Simulation summary

m-HfO2(-111) surface, adsorbate-free, reaction MeOH → OMe* + H* (dissociative adsorption), 1.31 nm² cell by r2SCAN+rVV10 (remark: charges from the smooth valence density) -> Bader charge on the reacting Hf atom in the transition state 2.67 e, Bader charge on the reacting H atom in the transition state 0.64 e